Simulation summary

According to DFT-r2SCAN, PbSi2C2Sn (space group Imm2, No. 44) has a density of states N(E) averaged over approximately EF ± 0.2 eV of 0.171 states/eV per atom.
At the DFT (LDA) level, Ni3PdGeSi3 (space group Pm, No. 6) shows a density of states N(E) averaged over approximately EF ± 0.2 eV of 0.307 states/eV per atom.
According to r²SCAN+D3(BJ), AlBaSi (space group P-6m2, No. 187) (under biaxial strain of -0.5% in the (0001) plane) has a density of states N(E) averaged over approximately EF ± 0.2 eV of 0.460 states/eV per atom, a Fermi-surface average of vF of 4.958 10⁵ m/s, an E_strained − E_unstrained of 0.615 meV/atom and a ⟨σ∥⟩ (tension positive) of -0.754 GPa.
According to DFT-PBEsol, Ti3C2 MXene (space group P63/mmc) (remark: doubtful) has a density of states N(E) averaged over approximately EF ± 0.2 eV of 0.286 states/eV per atom.
According to DFT-r2SCAN, δ-WN (space group P-6m2) has a density of states N(E) averaged over approximately EF ± 0.2 eV of 0.485 states/eV per atom and a Fermi-surface average of vF of 7.383 10⁵ m/s.
According to DFT (LDA), Ni2PdPtGe4 (space group Pm, No. 6) has a density of states N(E) averaged over approximately EF ± 0.2 eV of 0.351 states/eV per atom.
According to AM05, NiHfGeSi (space group Pmn21, No. 31) (under biaxial strain of +1.2% in the (010) plane) has a density of states N(E) averaged over approximately EF ± 0.2 eV of 0.342 states/eV per atom.
At the DFT-r2SCAN level, Au2CdGeO4 (space group P-3m1) (on the lattice of Ag2CdGeO4) shows a density of states N(E) averaged over approximately EF ± 0.2 eV of 0.444 states/eV per atom.
According to optB88-vdW, NiTaSi (space group F-43m, No. 216) has a density of states N(E) averaged over approximately EF ± 0.2 eV of 0.749 states/eV per atom, a Fermi-surface average of vF of 3.710 10⁵ m/s, a polycrystalline shear modulus in the Voigt-Reuss-Hill approximation of 67.54 GPa, a polycrystalline Young's modulus (Hill) of 180.7 GPa, an elastic stiffness constant C11 of 270.2 GPa and an elastic stiffness constant C12 of 143.1 GPa.
At the DFT (LDA) level, ordered Si0.5Ge0.5 (space group P63/mmc, No. 194) shows a density of states N(E) averaged over approximately EF ± 0.2 eV of 0.355 states/eV per atom, a Fermi-surface average of vF of 11.28 10⁵ m/s, a polycrystalline shear modulus in the Voigt-Reuss-Hill approximation of 32.09 GPa, a polycrystalline Young's modulus (Hill) of 85.45 GPa and an energy difference ΔE with respect to the P-3m1 phase of 322.4 meV/atom.
At the LAK level, KLaRu2O6 (space group I-42m) (+1.5% biaxial strain in the (001) plane, other dimensions held) shows a density of states N(E) averaged over approximately EF ± 0.2 eV of 0.308 states/eV per atom, a spin polarisation near the Fermi level of -85.52 % and a largest on-site spin moment of 1.436 μB.
According to DFT-PBEsol, VZrCSi (space group R3m, No. 160) has a density of states N(E) averaged over approximately EF ± 0.2 eV of 0.693 states/eV per atom, a Fermi-surface average of vF of 2.916 10⁵ m/s, a spin polarisation near the Fermi level of 0.11 % and a largest on-site spin moment of 0.228 μB.